First-principles data

crystal  symmetry  functional  result
bismuth zinc fluoride (BiZnF6)  R-3, #148  DFT-r2SCAN  Zn quadrupolar coupling constant CQ (absolute value) 1.76 MHz; highest-frequency Zn NQR line 0.527 MHz; principal component of the electric field gradient at the fluorine site 15.2 ×10²¹ V/m²; η of the EFG at F 0.14
scandium zirconium iridium telluride (Sc3Zr3IrTe2)  P-62m, #189  DFT-r2SCAN  Zr quadrupolar coupling constant CQ (absolute value) 21.8 MHz; highest-frequency Zr NQR line 5.81 MHz; principal component of the electric field gradient at the tellurium site -7.90 ×10²¹ V/m²; η of the EFG at Te 0.00
calcium iridium arsenide (CaIrAs)  Cmcm, #63  DFT-r2SCAN  As quadrupolar coupling constant CQ (absolute value) 38.0 MHz; highest-frequency As NQR line 20.1 MHz
MgNiGe2O6  C2/c, #15  r2SCAN+U  Ni quadrupolar coupling constant CQ (absolute value) 1.22 MHz; highest-frequency Ni NQR line 0.654 MHz; principal component of the electric field gradient at the germanium site -10.9 ×10²¹ V/m²; η of the EFG at Ge 0.44; Ge quadrupolar coupling constant CQ (absolute value) 51.5 MHz; highest-frequency Ge NQR line 8.44 MHz
Sc-Pd-Ga-Al compound ScPd4Ga2Al  R-3m, #166  DFT-r2SCAN  Ga quadrupolar coupling constant CQ (absolute value) 8.53 MHz; highest-frequency Ga NQR line 4.26 MHz; principal component of the electric field gradient at the aluminum site -0.87 ×10²¹ V/m²; η of the EFG at Al 0.00; Al quadrupolar coupling constant CQ (absolute value) 3.09 MHz; highest-frequency Al NQR line 0.928 MHz
V5Ge2As  I4/mcm, #140  DFT-r2SCAN  As quadrupolar coupling constant CQ (absolute value) 43.8 MHz; highest-frequency As NQR line 21.9 MHz
CsKNaAs  P-3m1  r2SCAN+rVV10  K quadrupolar coupling constant CQ (absolute value) 1.10 MHz; highest-frequency K NQR line 0.549 MHz; principal component of the electric field gradient at the sodium site 2.00 ×10²¹ V/m²; η of the EFG at Na 0.00; Na quadrupolar coupling constant CQ (absolute value) 5.04 MHz; highest-frequency Na NQR line 2.52 MHz
K2VTe3O12  R-3m, #166  DFT-r2SCAN  V quadrupolar coupling constant CQ (absolute value) 12.4 MHz; highest-frequency V NQR line 2.65 MHz; principal component of the electric field gradient at the tellurium site -17.5 ×10²¹ V/m²; η of the EFG at Te 0.21
Sr3In2O5Br2  I4/mmm, #139  r2SCAN+rVV10  Br quadrupolar coupling constant CQ (absolute value) 28.6 MHz; highest-frequency Br NQR line 14.3 MHz
C10H22Cl4Cu2N2  P21/c, #14  r2SCAN+rVV10  Cu quadrupolar coupling constant CQ (absolute value) 59.5 MHz; highest-frequency Cu NQR line 29.8 MHz
cesium rubidium copper oxide (CsRb2CuO2)  I4/mmm, #139  r2SCAN+rVV10  Rb quadrupolar coupling constant CQ (absolute value) 16.7 MHz; highest-frequency Rb NQR line 8.35 MHz; principal component of the electric field gradient at the copper site -10.8 ×10²¹ V/m²; η of the EFG at Cu 0.00; Cu quadrupolar coupling constant CQ (absolute value) 57.3 MHz; highest-frequency Cu NQR line 28.6 MHz
MgI2·2H2O  C2/m, #12  r2SCAN+rVV10  O quadrupolar coupling constant CQ (absolute value) 9.81 MHz; highest-frequency O NQR line 2.75 MHz; principal component of the electric field gradient at the hydrogen site 3.80 ×10²¹ V/m²; η of the EFG at H 0.14; H quadrupolar coupling constant CQ (absolute value) 0.263 MHz; highest-frequency H NQR line 0.206 MHz